Simulation summary

Task: estimate the r2SCAN result for Ta₄CN₃ in C2.
Answer: incompressibility 344 GPa